Calculated properties

| compound | space group | theory | crystallographic density D_x [g/cm3] | E_hull (compound itself excluded from the hull) [meV per atom] | energy of cohesion [eV atom⁻¹] | experiment |
|---|---|---|---|---|---|---|
| monazite-type CaSO4 | P21/c | r2SCAN+rVV10 | 2.85 | 30 | 5.20 | CaSO4 (Cmcm): cohesive energy = 2887.8 kJ/mol (298 K, standard enthalpy of atomisation); CaSO4 (orthorhombic, Cmcm): density = 2.96 g/cm³ (298 K) |
| GaPSe₄ | #112 | r2SCAN+rVV10 | 4.18 | 11 | 3.22 | - |